splitting of a free HfH$_2$F$_2$ molecule into neutral HfHF$_2$ and H fragments / B2GP-PLYP-D3(BJ)//ωB97X-D3(BJ) (remark: not checked against measurements) / bond dissociation energy at 0 K: 3.36 eV